Simulation summary

At the r2SCAN on HSE06 geometries level, Hf-site Os (OsHf) in monoclinic HfO₂ (charge +1, spin 3/2, about C1 symmetry) shows a net spin magnetization summed over all Hf sites of 0.06 electrons, a net spin magnetization summed over all O sites of 0.90 electrons and a net spin magnetization summed over all Os sites of 2.04 electrons. According to DD-PBE0 on HSE06 geometries, the Ge–Zr complex (GeSi–ZrSi) in low quartz (SiO₂) (charge -1, spin 1/2, about C1 symmetry, nucleus: O with 1 Si at 1.59 Å and 1 Ge at 1.81 Å, 1.81 Å from the atom with the most spin) (remark: a lower, rearranged state exists) has an isotropic hyperfine interaction with the oxygen-17 nucleus of -50.2 MHz, a ¹⁷O anisotropic HFCC A_aniso (A∥ = A_iso + 2A_aniso) of -6.95 MHz, an oxygen-17 quadrupole coupling constant (QCC) of -5.42 MHz and a Voronoi spin population of the atom of 0.043 electrons.